We ran rev-vdW-DF2 on PhSH adsorbed on bare Cu(111) (coverage 1.14 × 10¹⁴ cm⁻², molecular state) and found that its shortest S-Cu bond length between adsorbate and surface is 2.41 Å.